Simulation summary

formula & symmetry & functional & magnetization [T] \\
\hline
monoclinic PuYbBa$_2$O$_6$ & C2/m & r2SCAN meta-GGA & 0.29 \\